| Crystal | Space group | Case | Theory | Result |
|---|---|---|---|---|
| CrTi$_{3}$CN$_{3}$ | Cm | -1% uniaxial strain along [001] | r²SCAN | density of states within about 0.2 eV of the Fermi energy 0.291 states/eV per atom; spin polarization ratio near the Fermi energy -35.65 %; highest spin magnetic moment among all atomic sites 2.059 μB; energy relative to the unstrained structure 1.404 meV per atom; uniaxial stress (tension positive) -4.868 GPa |
| Al$_{3}$GaB$_{2}$P$_{6}$ | Cm | - | PET-MAD-S 1.6 (machine-learned potential) | bulk modulus B$_{0}$ 98 GPa |